Computed values

Within HSE06 on r2SCAN geometries, an O atom (bonded to 1 In and 3 Zn; 2.82 Å from the defect) at interstitial H (charge +1; as a hydroxyl; nearest metals Zn at 2.4 Å, Zn at 2.4 Å, Zn at 2.4 Å, Ga at 2.4 Å and In at 2.7 Å) in InGaZnO4 (amorphous, low density, 5.53 g/cm³) (remark: such values missed their lab check; a learned potential made the glass) is found to have a ¹⁷O quadrupole coupling constant (C_Q) of 3.70 MHz.

Within optB88-vdW//rev-vdW-DF2, CH3Br adsorbed on the Si-terminated TaSi2(10-12) surface (remark: the same calculation in rev-vdW-DF2 missed its lab check) is found to have an adsorption energy, with more negative values meaning stronger binding of -0.46 eV and a formation energy w.r.t. CH4(g) + HBr(g) + H2(g) of 0.27 eV.

Within r2SCAN with a full core hole, an O atom (neighbours Zn at 1.96 Å (which has 4 O), Zn at 1.97 Å (4 O), Zn at 2.04 Å (4 O), In at 2.10 Å (6 O)) in amorphous In-Zn mixed oxide with a molar In-to-Zn ratio of 1:3 (no defects, quench #3, broadening = 1 eV, energy calibrated to expt. ZnO peak) (remark: such values missed their lab check; a learned potential made the glass) is found to have an O K-edge absorption onset at a cross section of 0.25 Mb of 531.88 eV, an O K-edge XAS intensity-weighted average energy (IWAE, 528–548 eV) of 538.61 eV, a position of the 1st of 3 absorption peaks at the O K edge of 536.8 eV, an O K-edge NEXAFS peak energy (2nd peak out of 3) of 539.0 eV and a position of the 3rd of 3 oxygen K-edge X-ray absorption peaks of 545.0 eV.

Within PBE0-D3(BJ)//ωB97X-D3(BJ), F⁻ production by DEA to gas-phase TiF4(OH2) with TiF3(OH2) as the neutral fragment (remark: not checked against measurements) is found to have a thermochemical onset at 0 K of 2.13 eV.

Mg on Al's site next to a vacancy of O in α-Al2O3 in R-3c (in its lowest form at each charge) was studied in hybrid DFT (HSE06) (remark: not checked against measurements), where its Ω_rel at q = 0 equals 3.5 Å^3.

tetragonal (P42/nmc) Hf0.5Zr0.5O2 co-doped with 6.25 at.% Gd and 6.25 at.% Ta (cation basis) (zero external stress, random alloy modelled by one Hf14Zr14Gd2Ta2O64 SQS) was studied in DFT (r2SCAN) (remark: the same calculation in r2SCAN+rVV10 missed its lab check; the tetragonal cell has distorted in this method), where its energy relative to the polar orthorhombic Pca2_1 phase equals 34.6 meV per formula unit.

a freestanding HfO2 membrane with (001) faces and 6 cation layers, derived from the antipolar orthorhombic Pbca polymorph (-3% biaxially strained bare slab, indexed to a 10.0 × 5.2 × 5.0 Å cell) was studied in r2SCAN+rVV10 (remark: not checked against measurements; the k-mesh can miss a band edge), where its ionization energy averaged over both surfaces equals 6.98 eV, its mean of the top- and bottom-surface EAs equals 3.17 eV and its calculated bandgap energy (counting any surface states) equals 3.81 eV.

tetragonal (P42/nmc) Hf0.5Zr0.5O2 doped with Si on 3.12% of the cation sites, plus uncompensated vacancies on 1.56% of the O sites (zero external stress, random alloy modelled by one Zr16Hf15SiO63 SQS) was studied in DFT (r2SCAN) (remark: not checked against measurements), where its shortest lattice parameter of the pseudocubic cell equals 5.066 angstrom, its intermediate pseudocubic lattice parameter equals 5.069 angstrom and its length of the longest pseudocubic cell edge equals 5.207 angstrom.

A surface Si atom (bonded to 3 Co and 3 Si, and to Cl of the adsorbate; 0.2 Å below the adsorbate-free surface's top heavy atom) beside reacted ClF3 (split into Cl (on Si) and 3 × F (on Si)) on bare CoSi2(111), ending in a Si-Co-Si trilayer (coverage 0.91 per nm²) was studied in r2SCAN on r2SCAN+rVV10 geometries (remark: other products may be lower), where its Bader atomic charge q(Si) in the electronic ground state equals 0.98 e and its atoms-in-molecules (AIM) charge on Si with the core vacancy present and its charge counted equals 0.11 e.

Within ωB97M-V//PBE0-D3(BJ), the gas-phase reaction IrCl3 + NH3 → IrCl2(NH2) + HCl (remark: not checked against measurements; unsure, as CCSD(T) disagrees) is found to have a ΔH_298K for the reaction of -6.6 kJ mol⁻¹, a reaction Gibbs free energy at 298 K and 1 bar of 0.0 kJ mol⁻¹, a reaction Gibbs free energy at 500 K and 1 bar of 4 kJ mol⁻¹ and a reaction Gibbs free energy at 700 K and 1 bar of 7 kJ mol⁻¹.

Cl on C's site in C in Fd-3m (charge -2, spin 1/2, about Cs symmetry, nucleus: C with 4 C at 1.48 to 1.56 Å, 1.48 Å from the atom with the most spin, mean of 2 alike) was studied in r2SCAN on HSE06 geometries (remark: in a test radical the isotropic part was over 25% off the all-electron value), where its isotropic ¹³C hyperfine coupling constant equals -23.4 MHz and its b(¹³C) (where A∥ = a + 2b) equals 0.74 MHz.

Within HSE06 on r2SCAN+rVV10 geometries, antipolar Pbca-HfO2 with 3.12% of the host cations replaced by strontium and 1.56% of the oxygen sites left vacant to compensate (Hf31SrO63 SQS supercell, one configuration, matched to the polar phase's (001) plane at -1% biaxial strain, own lowest-energy orientation) (remark: not checked against measurements) is found to have a HOMO energy relative to the polar Pca2_1 film, anion-aligned of -0.10 eV and a CBM position referenced to the CBM of the polar Pca21 film, using anion alignment of 0.32 eV.